First-principles data

We ran HISS + one-dimensional multiphonon theory with HSE06 coupling on interstitial N in wurtzite ZnO (P63mc) (net spin 0 μB at charge +3 and 1 μB at charge +2) (remark: the same atoms are lower as another defect; one charge is never the lowest (negative U); from an extrapolated curve; other routes probably dominate; such values missed their lab check badly, and real capture can be far faster) and found that its direct multiphonon capture cross-section at 300 K (electron capture at charge +3) is 1.3e-17 cm².